Within LAK on r2SCAN geometries, an In atom (bonded to 6 O at 2.08 to 2.41 Å) (the higher in coupling of 2 such) in amorphous In-Ga-Zn oxide (In:Ga:Zn = 2:3:1) (defect-free, quenched sample 5) (remark: such values missed their lab check, which had only other elements; a learned potential made the glass) is found to have a quadrupole coupling C_Q of ¹¹⁵In of 385 MHz.

Within rev-vdW-DF2, the band of the symmetric C-H stretch of CH3 bonded to Al (one mode per cell) at the reacting site after the step AlMe2(OiPr) → AlMe(OiPr)* + Me* on bare ruthenium (0001) substrate (1.0 nm² cell) (remark: not checked against measurements; the product may have lower forms) is found to have an infrared intensity (per cell, field normal to the surface) of 6.5 km/mol.

Within DD-r2SCAN, a defect pair of a beryllium substitutional on silicon and a magnesium substitutional on silicon in 4H-silicon carbide (in its lowest form at each charge) (remark: the spin is unsure; not checked against measurements) is found to have a transition level above valence band (0/-1) of 0.84 eV, a pressure coefficient of the transition level's height above the valence band (0/-1) of 1 meV/GPa and a pressure coefficient of the transition level's depth below the conduction band (0/-1) of 2 meV/GPa.

An O atom (neighbours Zn at 1.95 Å (which has 4 O), Zn at 1.97 Å (4 O), In at 2.17 Å (5 O), In at 2.48 Å (6 O)) in indium zinc oxide (amorphous, 1 In per 2 Zn) (defect-free, quenched sample 6) was studied in r2SCAN (remark: not checked against measurements; a learned potential made the glass), where its initial-state O 1s binding-energy shift (relative to its element's mean in the defect-free film) equals -0.25 eV.